We ran r2SCAN meta-GGA on diffusion of the pair of substitutional Cl and a vacancy on Si sites along the (101) twin boundary in MnP-type NiSi (remark: not checked against measurements) and found that its E_segr vs the same defect in bulk NiSi (<0 = bound) is -0.93 eV.